CdSe (space group P63mc) (wurtzite structure, in tension along [10-10], other stresses relaxed) was studied in RPBE, where its true stress at 13.8% tensile strain equals 4.75 GPa, its true stress at 14.4% tensile strain equals 4.78 GPa, its true stress at 15% tensile strain equals 4.75 GPa, its true stress at 15.6% tensile strain equals 4.62 GPa, its true stress at 16.2% tensile strain equals 4.19 GPa and its true stress at 17.5% tensile strain equals 2.01 GPa.